When the etch step (*O)3SiBr + HF(g) + H2O(g) → (*O)3SiF + HBr(g) + H2O(g) (HF replacing Br, with H2O as the proton's relay) on hydroxylated α-cristobalite SiO$_2$(101) (4.9 OH/nm², single silanols) (1.63 nm² surface cell) is calculated with HSE06-D3(BJ)//r²SCAN+rVV10 (remark: r2SCAN+rVV10 missed its lab check on barriers; a higher saddle may lie on the way; a lower path may exist; the saddle covers only part of the step), the backward barrier from the surface-bound products is 1.41 eV.
We ran ωB97X-D3(BJ) on the transition state of the gas-phase ligand exchange NbH3Cp2 + AlH3 → NbH4Cp + AlH2Cp (singlet pathway, elementary step 1 of 2) and found that its Nb–C distance (bond broken in the reaction) is 2.47 Å, its Nb-C MBO (bond broken on reaction) is 1.29, its Al–H distance (bond broken in the reaction) is 1.59 Å, its Al-H MBO (bond broken on reaction) is 0.71, its niobium–hydrogen distance for the bond that the reaction forms is 2.20 Å and its Nb-H MBO (bond formed on reaction) is 0.24.
When tantalum volume diffusion in crystalline fcc rhodium is calculated with r²SCAN (remark: this method missed its lab check), the Q = E$_f$ + E$_m$ (E$_f$ = 0 if no defect must form) is 3.71 eV.
We ran r²SCAN on r²SCAN+rVV10 geometries on a surface O atom (bonded to H and 2 Zr, and to Ta of the adsorbate; 0.1 Å above the adsorbate-free surface's top heavy atom) beside the adsorbed product of the step O-H* + Ta(NtBu)(NEt2)3 → O-Ta(NtBu)(NEt2)2* + HNEt2 on hydroxylated monoclinic ZrO2(001), with 7.5 bridging OH per nm² (coverage 0.93 per nm²) (remark: the product may have lower forms) and found that its Bader effective charge of oxygen in the ground state is -1.34 e and its Q$_{Bader}$ of O (final state, incl. core-hole charge) is -0.85 e.
When the reaction Ru(EtCp)2* + O* → Ru(EtCp)* + cyclo[C(CH2CH3)CHCH(O)CHCH]* on Ru(10-11) is calculated with harmonic transition-state theory on optB88-vdW//rev-vdW-DF2 (remark: the same calculation in rev-vdW-DF2 missed its lab check on barriers; only an estimate, as no saddle converged), the log10 of the site-normalized forward rate constant in s⁻¹ at unit coverages, 200 °C is -3.3, the log10 of the site-normalized forward rate constant in s⁻¹ at unit coverages, 300 °C is -0.3, the log10 of the site-normalized forward rate constant in s⁻¹ at unit coverages, 400 °C is 1.8 and the log₁₀(k_−1/s⁻¹), reverse step, per site with θ = 1 for each reacting adsorbate, T = 300 °C is -15.7.
We ran PW6B95-D3(BJ)//ωB97X-D3(BJ) on the product complex of the gas-phase silylation MoH2Cp2 + Si2Cl6 → MoH(SiCl3)Cp2 + SiHCl3 (spin multiplicity 1) (remark: not checked against measurements) and found that its ΔH(298 K) relative to separated reactants is -121.5 kJ mol⁻¹.
We ran PBEsol on Re_5 cluster supported on a WS$_2$ monolayer (not reacted with the substrate) (remark: the same calculation in r2SCAN+rVV10 missed its lab check) and found that its energy of the heaped or upright form relative to the flat-lying form is -2.67 eV.
We ran PBEsol on an isolated Pt adatom on H-terminated Si(100)-(2×1) (one H per dimer atom) (remark: the same calculation in r2SCAN+rVV10 missed its lab check on metal adatoms; the adatom is metastable, as it's lower once it enters or rearranges the surface) and found that its adatom adsorption energy E$_{ads}$ (gas-phase atom as zero, negative if bound) is -5.610 eV.